| crystal | system | method | remark | result |
|---|---|---|---|---|
| one He atom on free-standing monolayer 1H-MoTe2 with one Te vacancy in the upper face | in its physisorption well on the upper side | r2SCAN+rVV10 | - | computed band gap at Γ for a periodic sheet of 62 atoms 0.97 eV |
| gas-phase protolysis Rh(EtCp)(cod) + CH3OH → Rh(CH3O)(cod) + EtCpH | EtCpH: 1-ethylcyclopentadiene, cod: 1,5-cyclooctadiene | transition-state theory with Eckart tunneling on ωB97M-V//ωB97X-D3(BJ) | this method missed its lab check on rates | log10 of the per-collision reaction probability at 100 °C in the high-pressure limit -22.1; log10 of the per-collision reaction probability at 200 °C in the high-pressure limit -18.1; log10 of the per-collision reaction probability at 300 °C in the high-pressure limit -15.9; log10 of the per-collision reaction probability at 400 °C in the high-pressure limit -14.4 |